Computed values

According to r2SCAN+rVV10, CuNb2Se4 (P3m1) has a ρλ along the worst axis of 457 ×10⁻¹⁶ Ω m².